Formula	System	Functional	Remark	Result
amorphous SiO$_{2}$ film surface with an areal OH density of 4.1/nm²	reaction O-H* + Si2H6 → O-SiH3* + SiH4, supercell area of 1.45 nm²	ωB97M-V//r2SCAN+rVV10	not checked against measurements; one patch of a glass that a learned potential made; the slab has a lower form	overall reaction energy, separated reactants to separated products -1.21 eV
reaction MoCpN(CO)2* → MoN(CO)2* + (Cp)* on Mo(110)	-	optB88-vdW//rev-vdW-DF2	this method puts whole depositions too far uphill	surface reaction energy ΔE, each adsorbate in its own cell 0.79 eV
dissociation of adsorbed CCO into adsorbed C2 and O on Ru(0001)	-	rev-vdW-DF2	not checked against measurements	surface reaction energy ΔE, each adsorbate in its own cell -0.15 eV
the reaction CH3C(CH)NCHCHNC(CH)CH3* → CH3C(CH)NCHCHN* + CH3CCH* on Al/Ni-terminated NiAl(110)	-	RPBE//rev-vdW-DF2	not checked against measurements	surface reaction energy ΔE, each adsorbate in its own cell -0.06 eV
the reaction AlCpI2* → AlCpI* + I* on Al-terminated γ-TiAl(110)	-	rev-vdW-DF2	this method puts whole depositions too far uphill	surface reaction energy ΔE, each adsorbate in its own cell -0.29 eV
clean Cu(111) surface	reaction RuO4 → RuO3* + O* at a full inhibitor layer of 1,2,4-triazole (bound by triazole → C2H2N3* + ½ H2; 5.4 per nm²), supercell area of 1.48 nm²	r2SCAN+rVV10	not checked against measurements; the inhibitors move aside, over an unknown barrier	reaction energy with the products still adsorbed, referenced to the separated reactants -1.75 eV
the reaction OOH* → O2* + H* on Rh(111)	-	RPBE//rev-vdW-DF2	not checked against measurements; a bond is so stretched that an adsorbate may be little more than its pieces	surface reaction energy ΔE, each adsorbate in its own cell -0.27 eV
bond scission of adsorbed SiCl$_{2}$CH$_{3}$ that gives CH$_{3}$* and SiCl$_{2}$* on the Si-terminated (111) surface of CoSi$_{2}$	-	optB88-vdW//rev-vdW-DF2	not checked against measurements	surface reaction energy ΔE, each adsorbate in its own cell 0.18 eV
Ta$_{2}$O$_{5}$ (amorphous)	reaction Ta-O + H2 → Ta-H + H-O of one molecule with one Ta-O bond, one scissile bond of 1.92 Å selected for a low-lying transition state, with 5 O around the target Ta and 2 Ta around the leaving O, whose other bond is at 132° to it	r2SCAN+rVV10	this method missed its lab check on reaction energies; a learned potential made the glass; the search is unsure in glasses with a metal; reducing the cations instead may be far more favourable; the attacked bond doesn't fully break	overall reaction energy from the free gas molecule and guest-free glass to the product (negative if downhill) 0.46 eV
GaN(0001), with OH on three in four of the top Ga atoms and H2O on the rest	reaction SiMe3(NMe2) → SiC5H15N(H)* (in which the surface's O-H bond parts, with what it took from the surface in brackets; SiMe3(NMe2) = (dimethylamino)trimethylsilane), 1.05 nm² cell	ωB97M-V//r2SCAN+rVV10	not checked against measurements; the polar slab has an unscreened field; the slab has a lower form	reaction energy with the products still adsorbed, referenced to the separated reactants -0.88 eV
C$_{2}$H$_{2}$(a) → 2 CH(a) step on a tetragonal MoSi$_{2}$(112) slab with Si termination	-	r2SCAN+rVV10//rev-vdW-DF2	not checked against measurements; the surface itself rearranges	surface reaction energy ΔE, each adsorbate in its own cell -0.62 eV
reaction Cu(Me-amd)* + H* → Cu* + HMe-amd* on Al-terminated θ-CuAl2(001)	HMe-amd: N,N'-dimethylacetamidine, Me-amd: N,N'-dimethylacetamidinate	r2SCAN+rVV10//rev-vdW-DF2	this method puts whole depositions too far uphill; the surface itself rearranges	surface reaction energy ΔE, each adsorbate in its own cell -0.40 eV
CH$_{2}$CHCH$_{2}$(a) → CH$_{2}$CHCH(a) + H(a) on the Si-terminated (111) face of NiSi$_{2}$	-	RPBE//rev-vdW-DF2	not checked against measurements	surface reaction energy ΔE, each adsorbate in its own cell 0.17 eV
SiHF$_{2}$(a) → SiF$_{2}$(a) + H(a) step on the C49-TiSi$_{2}$(021) slab terminated by Si (bulk cell with a < c < b)	-	rev-vdW-DF2	not checked against measurements	surface reaction energy ΔE, each adsorbate in its own cell -0.23 eV
clean W(110) surface	reaction Si2Cl6 → Si2Cl6* (between the inhibitors) at a full inhibitor layer of (dimethylamino)trimethylsilane (bound by SiMe3(NMe2) → SiC5H14N* + ½ H2; 2.0 per nm²), supercell area of 1.48 nm²	optB88-vdW//r2SCAN+rVV10	not checked against measurements; other bonds change too; the inhibitors move aside, over an unknown barrier	reaction energy with the products still adsorbed, referenced to the separated reactants -1.78 eV
clean Ir(111) surface	reaction H2 → H* + H*, supercell area of 1.02 nm²	optB88-vdW//r2SCAN+rVV10	not checked against measurements	reaction energy with the products still adsorbed, referenced to the separated reactants -0.63 eV
reaction cyclo[CCHCHCHCHCH]* → cyclo[CCCHCHCHCH]* + H* on Mo/N-terminated β-Mo2N(001)	-	r2SCAN+rVV10//rev-vdW-DF2	not checked against measurements	surface reaction energy ΔE, each adsorbate in its own cell -0.04 eV
H-containing amorphous SiOCN (11 at.% H, simulated as Si$_{40}$O$_{40}$N$_{18}$C$_{10}$H$_{14}$)	reaction Si-C + H2 → Si-H + H-C of one molecule with one Si-C bond, 3-bond average, typical sites	r2SCAN+rVV10	this method missed its lab check on reaction energies; the glass is a bond-switching model	overall reaction energy from the free gas molecule and guest-free glass to the product (negative if downhill) 1.16 eV
bridged organosilica glass (SiCOH) with 25% CH$_{2}$ and 75% O bridges (simulated as Si$_{32}$C$_{16}$O$_{48}$H$_{32}$)	reaction Si-C + HCl → Si-Cl + H-C of one molecule with one Si-C bond, single typical site: bond length 1.86 Å, Si under attack with 2 O and 2 C neighbors, departing C with 2 H and 2 Si neighbors and angles to the bond of 107°, 110° and 115°	r2SCAN+rVV10	this method missed its lab check on reaction energies; the glass is a bond-switching model	overall reaction energy from the free gas molecule and guest-free glass to the product (negative if downhill) 0.27 eV
the reaction cyclo[C(CH2CH3)(SiH2)CHCHCHCH]* → cyclo[C(CH2CH3)(SiH)CHCHCHCH]* + H* on Ni-terminated δ-Ni2Si(100) (axes b < a < c)	-	rev-vdW-DF2	not checked against measurements	surface reaction energy ΔE, each adsorbate in its own cell 0.03 eV
a-Si$_{3}$N$_{4}$ slab terminated by NH$_{2}$ (4.3 nm⁻²) and NH (4.3 nm⁻²)	reaction N-H* + HfCpCl3 → N-Hf(C5H5)Cl2* + HCl (HfCpCl3 = trichloro(cyclopentadienyl)hafnium), supercell area of 1.16 nm²	HSE06-D3(BJ)//r2SCAN+rVV10	not checked against measurements; its edge-sharing tetrahedra may be unusually reactive; one patch of a glass that a learned potential made; the slab has a lower form	overall reaction energy, separated reactants to separated products -0.48 eV
Si(110) with a monolayer of F (one on each outermost Si atom)	etch step (*Si)(*SiF)2SiF + H(g) → (*SiF)2SiHF + *Si• (H• breaking the Si-Si back bond), in-plane cell area of 1.25 nm²	r2SCAN+rVV10	not checked against measurements	reaction energy ΔE$_{r}$ (product relative to isolated reactants) -0.99 eV
the reaction Al(CH3)I* → Al(CH3)* + I* on Al/Sc-terminated Al3Sc(111)	-	RPBE//rev-vdW-DF2	this method puts whole depositions too far uphill	surface reaction energy ΔE, each adsorbate in its own cell -0.10 eV